DFT results

[DD-RSH-CAM] CaB4S7 (space group Pmn21), B(i) defect (remark: further charges may be stable): transition level above valence band (-1/-3) = 3.36 eV, transition level below conduction band (-1/-3) = 0.82 eV
[HSE06] Bi2S6O21 (space group P-1), V(O) defect, site 2i at 0.23 0.7 0.03 (remark: further charges may be stable): transition level above valence band (+2/0) = 1.44 eV
[r2SCAN with HSE06 band edges] Mg2HgCdS4 (space group I-42m), N(S) defect: transition level above valence band (0/-1) = 0.75 eV, transition level below conduction band (0/-1) = 1.84 eV
[r2SCAN with HSE06 band edges] Sr3ZnPtO6 (space group R-3c), Co(Zn) defect: transition level above valence band (+2/+1) = 0.22 eV
[HSE06] lanthanum-aluminum-oxygen glass (20 at.% La, 20 at.% Al and 60 at.% O), Cu(i) defect, mean over sites (remark: this method failed its lab check; a learned potential made the glass): transition level above valence band (+3/+2) = 0.62 eV
[HSE06] GeSb2Te4 (space group R3m), F(Te) defect, site 3a at 0 0 0.44: transition level above valence band (+1/-1) = 0.16 eV, transition level below conduction band (+1/-1) = 0.25 eV
[r2SCAN+rVV10 with HSE06 band edges] Mg2P2Se6 (space group R-3), Sb(Se) defect: transition level above valence band (+1/0) = 0.84 eV
[HSE06] As2TeSe2 (space group C2/m), Te(As) defect, site 4i at 0.12 0 0.43: transition level above valence band (+1/-1) = 0.63 eV, transition level below conduction band (+1/-1) = 0.37 eV
[HSE06] rhombohedral MoS2, S(Mo) defect (remark: further charges may be stable): transition level above valence band (0/-1) = 0.67 eV, transition level below conduction band (0/-1) = 0.61 eV
[HSE06] chalcopyrite CdSiAs2 (space group I-42d), Si(i) defect: transition level above valence band (+2/+1) = 0.48 eV, transition level below conduction band (+2/+1) = 0.95 eV, transition level above valence band (+1/0) = 0.71 eV, transition level below conduction band (+1/0) = 0.71 eV
[HSE06] niocalite Ca7NbSi4O17F, O(F) defect: transition level above valence band (+1/0) = 1.32 eV, transition level below conduction band (+1/0) = 4.26 eV, transition level above valence band (0/-1) = 1.73 eV, transition level below conduction band (0/-1) = 3.86 eV
[HSE06] Mg2Mo3O8 (space group P63mc), Mg(i) defect (remark: further charges may be stable): transition level above valence band (+2/+1) = 2.11 eV, transition level below conduction band (+2/+1) = 0.87 eV